Simulation summary

Compound	Space group	Case	Functional	Remark	Result
AlTaSeS3	C2/m	-	HSE06+D3(BJ)	doubtful: it includes the strain energy of another functional's geometry	heat of formation -1.0 eV per atom
SrCa2In2Ge	Cmcm	(010) surface, 17.5 Å film	HISS	-	vacuum work function 2.8 eV
La12InSn3	P4/mmm	neutral Sn-site vacancy (site 2 of 2), supercell size: 32 atoms	r2SCAN+D3(BJ)	-	density of states N(E) averaged over approximately EF ± 0.4 eV 1.267 states/eV per atom
MgY2CoC	P4/mmm	Pd on the Co site, Pd doping level: 25%	r2SCAN	-	lattice parameter a 5.073 Å; c-axis lattice parameter 3.742 Å; average distance from the dopant site to its 2 nearest neighbors 1.984 Å; volumetric strain based on volume per atom 2.164 %
Ca3Ir2Si4	C2/m	Na on the Ca site (8-fold site), 1 in every 9 substituted	r2SCAN	-	energy of substitution 1.3 eV
BaRh2F12	P-1	-	HISS	-	calculated band gap 3.1 eV
SrMnNiAs2(100) surface	I-4m2	film thickness 8.0 Å	PBEsol	-	vacuum work function 3.9 eV
ScHfCo2	P4/mmm	-	PBEsol	-	density of states N(E) averaged over approximately EF ± 0.2 eV 0.564 states/eV per atom; average Fermi velocity 4.109 10⁵ m/s; spin polarization ratio near the Fermi energy 15.08 %; isotropic shear modulus μ (Hill approximation) 68.72 GPa; E_Hill 177.2 GPa; C11 251.5 GPa
TaW6(10-10) surface	R-3	film thickness 3.4 Å	PBEsol	-	calculated band gap 0.0 eV
Ba6Ga5O	R-3c	neutral Ba vacancy, 24-atom cell, from the pure elements	PBEsol	-	formation energy E_f 1.3 eV
ordered InP0.75As0.25	P3m1	neutral In-site vacancy (site 4 of 4), supercell size: 32 atoms, reference: pure elements	LDA	doubtful: it includes the strain energy of another functional's geometry	formation energy E_f 4.1 eV
KLuO2(11-20) surface	P63/mmc	film thickness 5.0 Å	HISS+SOC	-	conduction band minimum below the vacuum level 1.0 eV
BaMg2As2O8	R-3	neutral O-site vacancy (4-fold site), supercell size: 52 atoms, reference: pure elements	r2SCAN	-	formation energy E_f 2.4 eV
Ca3Ga4Si2(001) surface	C2/m	film thickness 16.5 Å	HSE06	-	vacuum work function 3.8 eV
Ba2Pd2Se3S	Pm	-	r2SCAN	doubtful	hole effective mass (harmonic mean over directions) 1.539 m_0
MgB4	Pnma	Be on the Mg site, 1 in every 8 substituted	TM	-	calculated occupied-unoccupied gap 0.197 eV
Sn3S4Se2	C2/m	2D form, thickness 1 layer	r2SCAN+D3(BJ)	-	conduction band minimum below the vacuum level 5.2 eV
MgAg4Al2	R-3m	-	EAM (force field)	doubtful: it relaxed to a cell whose proportions differ from the given one's by over 8%	average volume per atom 18 Å³/atom
CrMn2Si(110) surface	P4/mmm	film thickness 3.9 Å	PBEsol	doubtful	net magnetic moment μ 0.6 Bohr magnetons per atom
YbMgGe	Pnma	(100) surface, 14.4 Å film	r2SCAN	-	density of states N(E) averaged over approximately EF ± 0.2 eV 3.078 states/eV per atom
β-NaFeO2-type CdGeN2(010) surface	-	film thickness 10.3 Å	PBEsol	-	calculated smallest direct gap 1.162 eV
Co3PdFe	Cmcm	-	LDA	-	calculated band gap 0.0 eV
Co3Ni3Cu(10-10) surface	P63/m	film thickness 11.3 Å	LDA	-	density of states N(E) averaged over approximately EF ± 0.2 eV 1.282 states/eV per atom; spin polarization ratio near the Fermi energy -71.08 %; maximum atom-resolved spin moment 1.857 Bohr magnetons
Pb2SeTe	P2/m	Sb substituting for Se (site 2 of 2), 1 in 6	LDA	-	calculated occupied-unoccupied gap 0.000 eV